Crystal & Symmetry & Theory & Result \\
\hline
UAg$_3$Sr$_2$S$_6$ & C2/m, no. 12 & r²SCAN & U spin moment magnitude (with SOC) 1.12 μB \\
Hf$_{3}$Zr$_{2}$Co$_{2}$ & C2/m & r²SCAN & atomic volume 19.1 Å3/atom \\
Sr$_{2}$IrPtN & P4/mmm & r²SCAN & plasma frequency ω$_{p}$ 4.20 eV; rms Fermi velocity ⟨v_F²⟩^(1/2) 8.98 ×10⁵ m/s; product of resistivity and mean free path 26.1 ×10⁻¹⁶ Ω m²; minimum plasma frequency 0.97 eV; Drude plasma energy (maximum over directions) 7.14 eV; resistivity–mean free path product along the best axis 9.12 ×10⁻¹⁶ Ω m² \\
CaZrIrO6 & P-31c & HSE06 & calculated smallest valence-to-conduction band separation at the same k-point 2.08 eV \\
NiCuAs & P4/nmm & r²SCAN & volume-specific absorption cross-section σ$_{abs}$/V of a small sphere in H₂O (400–700 nm) 21 μm²/μm³; volume-specific absorption cross-section σ$_{abs}$/V of a small sphere in H₂O (700–1350 nm) 7.3 μm²/μm³ \\
K$_{3}$Ce$_{3}$MnS$_{8}$ & R$\bar{3}$m & r²SCAN+rVV10 & enthalpy of formation -1.82 eV/atom \\
BaCeCuTeS$_{2}$ & Cmcm & r²SCAN+rVV10 & average Bader volume of Ba 28.4 Å3; average Bader volume of Ce 20.9 Å3; average Bader volume of Cu 14.7 Å3; average Bader volume of Te 41.5 Å3; average Bader volume of S 33.5 Å3 \\
CsK$_{2}$RhO$_{4}$ & I$\bar{4}$2m & HSE06 & calculated electronic band gap 2.53 eV \\